Calculated properties

TiV$_5$C$_3$ (space group C2/m) / r²SCAN / reflectance (450 nm) 52 % / reflectance (550 nm) 54 % / reflectance (633 nm) 54 % / reflectance (650 nm) 53 %
BaGaF$_6$ (space group R$\bar{3}$m) / r²SCAN / reflectance (450 nm) 2 % / reflectance (550 nm) 1 % / reflectance (633 nm) 1 % / reflectance (650 nm) 2 %
Sc$_2$Pd$_9$Bi (space group P4/mmm) / r²SCAN / reflectance (450 nm) 65 % / reflectance (550 nm) 58 % / reflectance (633 nm) 55 % / reflectance (650 nm) 55 %
Ti4Ir2Zn3 (space group C2/m) / r²SCAN / reflectance (450 nm) 45 % / reflectance (550 nm) 48 % / reflectance (633 nm) 52 % / reflectance (650 nm) 54 %
SrScIn$_2$ (space group Pmma) / r²SCAN / reflectance (450 nm) 53 % / reflectance (550 nm) 57 % / reflectance (633 nm) 54 % / reflectance (650 nm) 54 %
Ba$_2$AgSb (space group Amm2) / r²SCAN+rVV10 / reflectance (450 nm) 37 % / reflectance (550 nm) 33 % / reflectance (633 nm) 31 % / reflectance (650 nm) 32 %
Sc$_2$NbCu (space group P4/mmm) / r²SCAN / reflectance (450 nm) 49 % / reflectance (550 nm) 60 % / reflectance (633 nm) 58 % / reflectance (650 nm) 57 %
Hf$_4$AuC$_2$ (space group Cmcm) / r²SCAN / reflectance (450 nm) 38 % / reflectance (550 nm) 39 % / reflectance (633 nm) 49 % / reflectance (650 nm) 50 %